formula & space group & case & method & remark & result \\
\hline
amorphous InGaZnO4 & - & Zn atom (bonded to 4 O; 2.67 Å from the defect) at interstitial H (charge +1; as a hydroxyl; nearest metals Zn at 2.3 Å, Zn at 2.6 Å, Zn at 2.6 Å, Zn at 2.7 Å and Ga at 2.8 Å) & HSE06 on r2SCAN geometries & such values missed their lab check; a learned potential made the glass & quadrupole coupling C_Q of ⁶⁷Zn 29.5 MHz \\
aqueous-phase Si–N bond breaking by H$_{2}$SO$_{4}$ in silicon nitride modeled by the Si(NH$_{2}$)$_{3}$-N(SiH$_{3}$)$_{2}$ cluster & - & 1 M pre-complexed etchant, +3 explicit H2O, associative route & LC-ωPBE-D3(BJ)/SMD//B3LYP-D4 & this method missed its lab check; probably overstates the barrier, as another protonated group would leave first; ωB97M-V's Si-N barriers are far below those from measured etch rates & Gibbs energy barrier at 25 °C (largest rise from the reactants or any minimum reached first) 78.9 kJ/mol; log10 of the Eyring rate per bond in s⁻¹ (25 °C, 1 mol/L of preassociated etchant) -1.0 \\
diamond-cubic Ge & Fd-3m & Fe on Ge's site, net spin 2 μB at charge 0 and 3 μB at charge -1, in a metastable form at charge -1 & DD-r2SCAN & the spin is unsure; may be a broken-symmetry spin state; a lower electronic state was found; depends on the cell's size; such values missed their lab check & emission width at 0 K (electron capture at charge 0) 0.05 eV; emission width at 0 K (hole capture at charge -1) 0.02 eV \\
Si-I & - & Ge interstitial defect, charge +1, spin 1/2, about C3v symmetry, nucleus: Si with 4 Si at 2.36 Å, 6.75 Å from the atom with the most spin & PBEsol on HSE06 geometries & this charge is never the stable one; probably depends on the cell's size & net spin on the atom (in its Voronoi cell) 0.005 electrons \\
HNMe2 adsorbed on fluorinated anatase TiO2(101), with 5.2 terminal F and 5.2 bridging F per nm² & - & molecular adsorption, coverage 0.86 nm⁻² & r2SCAN+rVV10 & - & net Bader charge on the adsorbate 0.25 e; vacuum level shift on adsorption -1.19 eV \\
hydrolysis of the Si–N bond in the silicon nitride cluster model Si(NH$_{2}$)$_{3}$-N(SiH$_{3}$)$_{2}$ by water in aqueous solution & - & neat H₂O, associative path, 3 added explicit H₂O & ωB97M-V/SMD//B3LYP-D4 & this method missed its lab check & electronic energy of the reactant complex relative to the separated reactants -36.1 kJ/mol; electronic energy of the first transition state relative to the separated reactants (Si-O forms) 32.5 kJ/mol; electronic energy of the first intermediate relative to the separated reactants (adduct) -64.2 kJ/mol; electronic energy of the second transition state relative to the separated reactants (H transfer) 4.3 kJ/mol; electronic energy of the second intermediate relative to the separated reactants (adduct) 0.6 kJ/mol; electronic energy of the third transition state relative to the separated reactants (Si-N breaks) 13.8 kJ/mol \\
low quartz (SiO$_{2}$) & - & pair made of a H interstitial defect and Hf substituting for Si, charge 0, spin 1/2, about C1 symmetry, nucleus: O with 2 Si at 1.61 Å, 2.53 Å from the atom with the most spin & HSE06 & this charge is never the stable one & isotropic ¹⁷O hyperfine coupling a -4.23 MHz; axial ¹⁷O hyperfine coupling b (A∥ = a + 2b) -2.88 MHz; quadrupole coupling eQVzz/h of ¹⁷O -5.48 MHz; field-gradient asymmetry η 0.18; net spin on the atom (in its Voronoi cell) 0.014 electrons; net s spin on the atom (in its PAW sphere) 0.001 electrons \\
undercoordinated Ge atom (three bonds to Si, one dangling bond) near the boundary between SiO$_{2}$ and the (001) surface of relaxed Si$_{0.75}$Ge$_{0.25}$ & - & 0.5 Å into the Si0.75Ge0.25 from interface 2, total charge 0, reaction: Ge• + H2 → Ge-H + H & HSE06 & one path at one site in one model; this method missed its lab check & forward barrier 1.41 eV \\
antipolar Pbca phase of Hf$_{0.5}$Zr$_{0.5}$O$_{2}$ with Fe substituted on 6.25% of the cation sites and 1.56% of the O sites vacant for charge compensation & - & fully relaxed Hf$_{15}$Zr$_{15}$Fe$_{2}$O$_{63}$ supercell, one special quasi-random structure & LDA & not checked against measurements & shortest edge of the pseudocubic cell 4.961 Å; middle edge of the pseudocubic cell 5.018 Å; longest edge of the pseudocubic cell 5.175 Å \\
an isolated pair of neutral Ca atoms & - & lowest electronic state found, relative to the separate atoms & scalar-relativistic LDA & not checked against measurements & interaction energy (1.8 Å apart) 5.546 eV; interaction energy (2 Å apart) 3.121 eV; interaction energy (2.2 Å apart) 1.973 eV; interaction energy (2.4 Å apart) 1.360 eV; interaction energy (2.6 Å apart) 1.016 eV; interaction energy (2.8 Å apart) 0.648 eV \\
HF$_{2}$⁻-mediated Ge–O bond scission in the GeO$_{2}$ model cluster GeF$_{3}$-OGe(OH)$_{3}$ in water & - & 3 additional explicit water molecules, 1 M etchant, associative mechanism & r2SCAN-D4/SMD//B3LYP-D4 & this method missed its lab check; no saddle was found, so a constrained structure stands in for it; in ωB97M-V/SMD it lies below a neighboring minimum, so is no barrier from that side & Gibbs energy of the first transition state relative to the separated reactants (Ge-F forms and H transfer, 25 °C) 3.0 kJ/mol \\
Ir(CH2CHCHCH2)Cp adsorbed on Ir(211) & - & - & r2SCAN+rVV10//rev-vdW-DF2 & the same calculation in rev-vdW-DF2 missed its lab check on binding energies & harmonic free energy of adsorption at 10 Pa (200 °C) -3.69 eV; harmonic free energy of adsorption at 10 Pa (300 °C) -3.38 eV; harmonic free energy of adsorption at 10 Pa (400 °C) -3.08 eV \\
calcium-doped tetragonal ZrO$_{2}$ (space group P42/nmc) with Ca on 3.12% of its cation sites and compensating vacancies on 1.56% of its O sites & - & epitaxially strained to the (111) plane of the polar phase at -1% biaxial strain, in its own lowest-energy orientation, single Zr$_{31}$CaO$_{63}$ SQS & r2SCAN+rVV10 & - & effective coordination number of Ca 6.7; mean bond length of Ca 2.318 Å; effective coordination number of Zr 6.7; mean bond length of Zr 2.153 Å; effective coordination number of O 3.4; mean bond length of O 2.157 Å \\
hydroxylated MgO(111) surface with 13.1 bridging OH groups per nm² & - & surface Mg atom (bonded to 5 O, and to O of the adsorbate; 1.1 Å below the adsorbate-free surface's top heavy atom; one of 3 alike) beside the adsorbed product of the step OH* + CF3COOH → O2CCF3* + H2O, adsorbed at a surface density of 1.09 × 10¹⁴ per cm² & HSE06 ΔSCF on r2SCAN+rVV10 geometries & its lab check passed, but had no case like this; the product may have lower forms & core-level Mg 2p3/2 binding-energy shift (relative to the substrate's own line) 0.43 eV \\
O vacancy with added H near the amorphous HfO$_{2}$/amorphous InGaZnO$_{4}$ interface & - & in the amorphous HfO$_{2}$, 1.9 Å away from interface 1 & r2SCAN & one site in one model; includes a wider rearrangement of the stack; a lower structure may be missing; the passivant doesn't stay bonded at the defect; not checked against measurements & binding energy (positive if bound) relative to interstitial H 5.6 Å into the amorphous HfO2 (Fermi level at the VBM of amorphous InGaZnO4) 0.86 eV; binding energy (positive if bound) relative to interstitial H 5.6 Å into the amorphous HfO2 (Fermi level at the CBM of amorphous InGaZnO4) 0.86 eV \\
body-centered cubic Mg & - & single-crystalline, (001) top surface, in-plane current with I ⟂ [100], specularity parameter p = 0 at all surfaces & r2SCAN + a Boltzmann size-effect model & the phonons aren't converged; the lattice has imaginary phonons at 295 K in one or more functionals & thin-film resistivity at 295 K (5 nm thick) 13.5 μΩ cm; thin-film resistivity at 295 K (10 nm thick) 10.3 μΩ cm; thin-film resistivity at 295 K (20 nm thick) 8.32 μΩ cm \\